Simulation summary

With rev-vdW-DF2, we obtain for cyclo[CH(SiH3)CHCHCHCH] adsorbate on the Ni-terminated δ-Ni2Si(100) facet (axes b < a < c) a zero-point energy change on adsorption of -0.02 eV, a net Bader charge on the adsorbate of -0.13 e, a work function change on adsorption (one adsorbate per 1.05 nm²) of -0.68 eV and a highest harmonic wavenumber of the adsorbate of 3111 cm-1.